DFT results

Cr₂MoRu [R3̄m]
functional: MACE-MPA-0 (machine-learned potential)
shear modulus (Hill average): 80.62 GPa
Young's modulus (Hill average): 217.2 GPa
elastic constant C11: 335.0 GPa
elastic constant C12: 187.8 GPa
elastic constant C44: 85.66 GPa
highest zone-centre vibration of the computed cell: 224.1 cm⁻¹